{"compound": "Cs3FeI5", "space_group": "Pma2", "method": "r2SCAN+U+rVV10", "mean atomic volume [A^3/atom]": 44.1}
{"compound": "SrCa(CO3)2", "space_group": "R-3", "method": "diffusion Monte Carlo on cohesion (with LDA's fixed nodes)", "cohesive energy E_coh from diffusion quantum Monte Carlo [eV per atom]": 5.97}
{"compound": "Mn2NbAl", "space_group": "Fm-3m", "method": "DFT (r2SCAN)", "shear modulus [GPa]": 63, "elastic modulus (E) [GPa]": 157}
{"compound": "reidite (ZrSiO4)", "space_group": "I41/a", "method": "DFT (r2SCAN)", "mass per unit volume [g/cm³]": 5.15, "E_coh per atom [eV per atom]": 6.97, "observed": "density 5.19 g/cm³ (scheelite type)"}